DFT results

Crystal, Symmetry, Functional, Plasma frequency [eV], Rms Fermi velocity [×10⁵ m/s], Resistivity times mean free path [×10⁻¹⁶ Ω m²], Lowest plasma frequency [eV], Highest plasma frequency [eV], Resistivity times mean free path along best axis [×10⁻¹⁶ Ω m²]
tetragonal Ni12 Si3 Ti1, P4/mmm, DFT-r2SCAN, 1.84, 1.64, 27.2, 1.60, 1.95, 25.6